DFT results

## Cu2O(100) (native Cu oxide model, 5.6 bridging OH/nm²) vs. a-HfO2 (6.7 OH/nm²), initial uptake of tetrakis(dimethylamido)hafnium after the inhibitor bis(dimethylamino)dimethylsilane (100 Pa; a layer with a one-molecule gap in each cell wherever it stays), precursor partial pressure 10 Pa
transition-state theory on optB88-vdW//r2SCAN+rVV10 (no better than guessing on published processes) results
remark: r2SCAN+rVV10 missed its lab check on sticking probabilities; first steps on ideal surfaces, not a film's selectivity; one patch of a glass that a learned potential made; this approach missed its lab check on selectivity; uptake on HfO2 may be too high; uptake on oxidised Cu may be too high
decimal log of the ratio of uptake rates on oxidized Cu and on HfO2 at 150 °C: 0.0
decimal log of the ratio of uptake rates on oxidized Cu and on HfO2 at 250 °C: 0.0
decimal log of the ratio of uptake rates on oxidized Cu and on HfO2 at 350 °C: 0.0